Calculated properties

flake-C10 adsorbed on Rh(211), flake-C10: two fused rings of six bare carbon atoms / rev-vdW-DF2 / shortest C–Rh bond length between adsorbate and surface: 1.95 Å / longest C–C bond in the adsorbed species: 1.47 Å